| formula | symmetry | system | method | remark | result |
|---|---|---|---|---|---|
| Hf4O | Pm-3m | Zr substituting for Hf (14-fold site), 1 in 32 | HISS | - | mean density of states in a window of roughly ±0.4 eV centred on E_F 0.447 states/eV per atom |
| tetragonal ordered ZnSe0.75Te0.25 | I-42m | - | Stillinger-Weber (force field) | - | G_VRH 32.97 GPa; VRH Young's modulus 85.84 GPa; elastic constant C11 106.7 GPa; elastic constant C12 54.96 GPa; elastic constant C13 55.09 GPa; elastic constant C33 106.2 GPa |
| MgLa2MnC | P4/mmm | N substituting for C, 1 in 6 | PBEsol+DMFT | - | maximum long-time d-shell magnetic moment in the paramagnetic phase 3.169 μ_B; maximum short-time (τ = 0) d-shell moment 3.430 μ_B |
| ZrSe2 | Pca21 | S substituting for Se (4-fold site), 1 in 16 | DFT-r2SCAN | - | unit-cell edge length a 6.712 Å; unit-cell parameter b 6.403 Å; unit cell dimension c 6.460 Å; ⟨d_NN⟩ (dopant site, 4-fold coordination) 2.723 Å; ΔV_atom/V_atom -1.001 % |
| Al3 Nb2 Ru1 | - | thin (10-10)-oriented layer, ≈13-Å-thick layer with the outermost Al substituted by Ti, indices in the ordered crystal's lattice basis | DFT-r2SCAN | - | mean density of states in a window of roughly ±0.2 eV centred on E_F 0.649 states/eV per atom |
| tetragonal La1 P1 Rh1 | I41md | strontium incorporated on the lanthanum sublattice, 1 in every 10 substituted | r2SCAN+SOC | - | mean density of states in a window of roughly ±0.4 eV centred on E_F 0.549 states/eV per atom |
| monoclinic Co3 Fe2 Mn1 Pt4 | P2/m | - | DFT-r2SCAN | doubtful: it includes the strain energy of another functional's geometry | formation energy per atom -0.21 eV/atom |
| orthorhombic Ba1 Pb2 | Pnma | - | PET-MAD-S 1.6 (machine-learned potential) | - | V/N 38.4 Å³ per atom |
| orthorhombic Ge1 Nb3 Ta2 | Cmmm | - | DFT-r2SCAN | - | average distance between Ta and its 8 nearest neighbours 2.845 Å |
| Ti6Ir7Al16 | Fm-3m | neutral Al-on-Ti antisite, 29-atom cell, from the pure elements | MS-B86bl | doubtful: it includes the strain energy of another functional's geometry | defect formation energy 0.09 eV |
| monoclinic Cr1 Mo4 V8 | C2/m | (001)-oriented surface, 9.1 Å thick film | WC | - | mean density of states in a window of roughly ±0.2 eV centred on E_F 1.067 states/eV per atom |
| tetragonal Au1 Cu1 In1 Pt1 | I-4m2 | (100)-oriented surface, 4.0 Å thick film | DFT-r2SCAN | doubtful | mean density of states in a window of roughly ±0.2 eV centred on E_F 0.318 states/eV per atom |
| tetragonal F1 Fe1 O3 Sr2 | I4mm | - | DFT-r2SCAN | - | highest spin magnetic moment among all atomic sites 3.779 μ_B |
| rhombohedral Ir1 K1 S2 | R-3m | - | r2SCAN+D3(BJ) | - | V/N 19.6 Å³ per atom |
| Sr6TaO8 | Fm-3m | Pb substituting for Sr, 1 in 12 | TASK | - | mean density of states in a window of roughly ±0.4 eV centred on E_F 0.001 states/eV per atom |
| monoclinic Mg2 S1 Se4 Te1 Zn4 | Cm | - | WC | - | hole effective mass (harmonic mean over directions) 0.326 m₀ |